PBEsol gives Sr2ZnSn2OS6 (P-421m, tetragonal) a formation energy per atom of -1.24 eV/atom.